Simulation summary

[DFT (LDA)] TiCu2Al [Fm-3m], substitutional antimony on the aluminum site, sublattice concentration 1/8: D(E) averaged from about 0.4 eV below to about 0.4 eV above E_F = 0.515 states/eV per atom
[WC] Fe2P-type Pt2Ge [P-62m]: D(E) averaged from about 0.4 eV below to about 0.4 eV above E_F = 0.242 states/eV per atom
[SOGGA11] CuAl7 [P4/mmm], substitutional gold on the copper site, sublattice concentration 1/4 (remark: doubtful): D(E) averaged from about 0.4 eV below to about 0.4 eV above E_F = 0.350 states/eV per atom
[hybrid DFT (HSE06)] LaPdZn [Pnma]: D(E) averaged from about 0.4 eV below to about 0.4 eV above E_F = 0.536 states/eV per atom
[r²SCAN+D3(BJ)-ATM+SOC] Hf2TaNbC4 [R-3m] (remark: doubtful: the average over energy may be far from the value at the Fermi level itself, and can even change the other way): D(E) averaged from about 0.4 eV below to about 0.4 eV above E_F = 0.273 states/eV per atom
[DFT (r2SCAN)] BaSr3Ir8Cu2Sb6 [Fmm2]: D(E) averaged from about 0.4 eV below to about 0.4 eV above E_F = 0.500 states/eV per atom, formation energy referenced to the P-4m2 phases of Sr2Ir4CuSb3 and Ba2Ir4CuSb3 = 1.320 meV/atom
[OFR2] TiTa3NbC4 [Cm]: D(E) averaged from about 0.4 eV below to about 0.4 eV above E_F = 0.405 states/eV per atom
[HSE03] TaNbSi3C5 [P3m1], neutral interstitial tantalum, 40-atom supercell: D(E) averaged from about 0.4 eV below to about 0.4 eV above E_F = 0.249 states/eV per atom
[hybrid DFT (HSE06)] Y5Ga2Sn [Fmmm], substitutional indium on the tin site, sublattice concentration 1/4: D(E) averaged from about 0.4 eV below to about 0.4 eV above E_F = 0.692 states/eV per atom
[optB86b-vdW] V5Ru6Si [Cmmm], neutral missing vanadium atom (next to 8 Ru and 6 V), 36-atom supercell: D(E) averaged from about 0.4 eV below to about 0.4 eV above E_F = 0.952 states/eV per atom
[DFT (LDA)] SrCa3Pd2Ni2As8 [Cm]: D(E) averaged from about 0.4 eV below to about 0.4 eV above E_F = 0.386 states/eV per atom
[MN15-L] Zr3Co2PdAl3 [P31m], neutral aluminum-on-zirconium antisite defect, 27-atom supercell: D(E) averaged from about 0.4 eV below to about 0.4 eV above E_F = 0.590 states/eV per atom
[hybrid DFT (HSE06)] Ta4Pt [I4/m], Pd substituting for Pt, 1 in 5: D(E) averaged from about 0.4 eV below to about 0.4 eV above E_F = 0.595 states/eV per atom
[DFT (PBEsol)] MgFeCr4O8 [Imm2], neutral missing chromium atom (site 1 of 2), 28-atom supercell: D(E) averaged from about 0.4 eV below to about 0.4 eV above E_F = 0.394 states/eV per atom, spin polarisation in the vicinity of the Fermi level = -15.74 %, total spin magnetic moment of the cell = 6.896 Bohr magnetons, largest local magnetic moment (spin contribution) = 3.439 Bohr magnetons
[DFT (r2SCAN)] SrYIr4 [F-43m], substitutional lanthanum on the strontium site, sublattice concentration 1/4: D(E) averaged from about 0.4 eV below to about 0.4 eV above E_F = 0.724 states/eV per atom
[DFT (r2SCAN)] Ba7Ca [Fm-3m]: D(E) averaged from about 0.4 eV below to about 0.4 eV above E_F = 1.692 states/eV per atom